Calculated properties

1. Ag2In2GeS6 in Cc: HSE n-type Fermi surface complexity factor Nv*K* from HSE06 0.9, me* (HSE06, lightest direction) 0.24 m_0, largest principal electron effective mass (HSE06) 0.28 m_0, min[E_CB2(k) − E_CB1(k)] for k near the CBM (HSE06) 0.83 eV, assured electron Fermi-surface complexity factor Nv*K* at the HSE06 level 0.9, assured conduction-band density of states effective mass at the HSE06 level 0.25 m_0
2. tetragonal SrPd2Ga2 (201) in P4/nmm: r²SCAN surface energy per unit area 1.01 J m⁻²
3. Pd5ZnS in P4/mmm: r²SCAN magnetic moment per atom 0.00 μ_B/atom
4. LaCuO3 in R-3c: r²SCAN ρ 7.24 g/cm^3, cohesive energy Ec 5.54 eV per atom
5. hexagonal aluminum monoselenide in P6_3/mmc: HSE theoretical minimum direct band gap 2.88 eV
6. SrZn2P2 in P-3m1: r²SCAN+rVV10 magnetic moment per atom 0.00 μ_B/atom
7. tetragonal MgGa2SnAs4 in I-42m: r²SCAN+rVV10 r2SCAN-BTE κl ∥ a at 300 K 16.33 W m⁻¹ K⁻¹, lattice contribution to the thermal conductivity along b at 300 K (Boltzmann transport, r2SCAN meta-GGA) 16.33 W m⁻¹ K⁻¹, κph ∥ c (300 K, BTE, r2SCAN) 15.33 W m⁻¹ K⁻¹, phonon MFP at 50% of cumulative κL at 300 K from the Boltzmann transport equation with r2SCAN 236.2 nm, average lattice thermal conductivity κL at 300 K without isotope scattering (Boltzmann transport equation, r2SCAN) 16.32 W m⁻¹ K⁻¹, proportion of heat-carrying phonon scattering due to four-phonon interactions in an r2SCAN BTE calculation at 300 K 10.3 %
8. orthorhombic NbVB3 in Cmcm: phonons alone in r²SCAN, at 300 K electron MFP at 300 K (r²SCAN, incl. SOC correction if any) 7.2 nm, intrinsic (phonon-limited) resistivity ρ at 300 K 16.81 micro-ohm cm
9. monoclinic SrMgB2O5 in P2_1/c: r²SCAN ρ 3.50 g/cm^3, energy relative to competing phases 0 meV atom⁻¹, cohesive energy Ec 6.29 eV per atom [expt.: density 3.499 g/cm³ (calculated from X-ray cell, X-ray diffraction)]
10. rhombohedral Bi2CuFeO6 in R3: r²SCAN+U bulk modulus K 121 GPa
11. monoclinic NiRh2Se4 (40-1) in C2/m: r²SCAN+rVV10 surface energy per unit area 0.81 J m⁻²
12. 10H-SiC in P3m1: perturbation theory (r²SCAN) clamped-ion permittivity ε∞ used for AMSET transport calculations 6.6
13. tetragonal MgFeGaO4 in P4_122: HSE06, on the structure from r²SCAN, of the electrons alone, at long wavelengths refractive index (RI) 1.995, birefringence Δn 0.010
14. Cu2TeSe2 in C2/m, wavelength: 555, thickness: 200: PBEsol, from the optical spectrum Drude plasma frequency 4.76 eV
15. hexagonal V2CuC in P6_3/mmc: r²SCAN shear modulus of elasticity 63 GPa, elastic modulus (E) 171 GPa
16. monoclinic Sc2CuSi2 in C2/m: r²SCAN formation enthalpy -0.74 eV per atom
17. monoclinic CaBr4 in C2/m: HSE theoretical VBM–CBM gap 3.16 eV
18. Ba2Zn3Si in Cm: r²SCAN, with independent particles thin-film extinction coefficient (k) at λ = 193 nm 1.68, film refractive index at 193 nm 0.77
19. orthorhombic V2Cr2C3 in Cmcm: r²SCAN ρ 6.12 g/cm^3, energy relative to competing phases 81 meV atom⁻¹, cohesive energy Ec 5.86 eV per atom, D(EF) 0.53 per eV per atom
20. monoclinic Pb3(BO3)2 in C2/m: HSE theoretical VBM–CBM gap 3.75 eV
21. gamma-diindium triselenide in P6_1: r²SCAN+rVV10 electron DOS mass 0.15 m_0, DOS effective mass md* for holes 2.11 m_0, minimum CB to CB+1 separation ΔE_min around the CBM 0.51 eV, effective electron mass mn* in the direction of lowest mass 0.15 m_0, electron effective mass in the heaviest direction 0.18 m_0, splitting between the spin-up and spin-down conduction band minima 0.00 eV [expt.: In2Se3 (phase not stated): electron mass 0.24 m_e]
22. monoclinic Y6PtS5 in C2/m: r²SCAN magnetic moment per atom 0.00 μ_B/atom
23. monoclinic Ba3CaPd in Cm: LDA magnetic moment per atom 0.00 μ_B/atom
24. tetragonal La4Pb2O in I4/mmm: r²SCAN ρ 7.67 g/cm^3, energy relative to competing phases 37 meV atom⁻¹, cohesive energy Ec 4.88 eV per atom, D(EF) 0.44 per eV per atom
25. Sr4Cu2O7 in P21/c: r²SCAN+U+rVV10 bulk modulus K 109 GPa
26. orthorhombic Tc2RuAl2B2 in Cmmm: r²SCAN shear modulus of elasticity 143 GPa, elastic modulus (E) 360 GPa
27. InI2 in Pnna: a calculation of effective masses (r²SCAN on HSE06's structure, without spin-orbit coupling) splitting between the spin-up and spin-down conduction band minima 0.00 eV, energy separation to the next conduction band at the CBM 0.10 eV, closest approach in energy of the top valence band to the next lower band around the VBM 0.00 eV, hole effective mass in the lightest direction 3.93 m_0, largest principal effective mass of holes 7.30 m_0, energy separation between the VBM and the opposite-spin valence band edge 0.00 eV
28. orthorhombic BeSiAsP (110) in I2_12_12_1: r²SCAN surface energy per unit area 1.09 J m⁻²
29. hexagonal ScInO3 in P6_3cm: AMSET without the carriers' screening of phonons (r²SCAN's bands fitted to HSE06's, with spin-orbit coupling) Fröhlich scattering fraction for electrons in the impurity-free crystal at 900 K 99 %, n-type power factor anisotropy at 900 K (AMSET, best-axis peak over worst-axis value at the same doping) 1.1, n-type PF_max at 900 K (AMSET, best axis) 2.4 μW/(cm K²), σ (AMSET, ne = 10¹⁹ cm⁻³, T = 900 K) 12 S/cm, electron drift mobility μ computed using AMSET at a carrier density of 10¹⁹ cm⁻³ and 900 K 8 cm2/V·s
30. Bi3MgO6 in R-3, (11-20) surface: r²SCAN E_vac − EF 4.71 eV
31. hexagonal Tc2N in P6_3/mmc: r²SCAN shear modulus of elasticity 181 GPa, elastic modulus (E) 466 GPa
32. monoclinic bismuth diselenide in C2/m: a photodiode's simulation (drift-diffusion, with HSE06's gap and carriers and r²SCAN+rVV10's spectrum) photodiode 3 dB bandwidth 7.13 GHz, bandwidth-efficiency product 7.13 GHz, saturation photocurrent per unit area 1619.8 A/cm², QE (λ = 850 nm) 100 %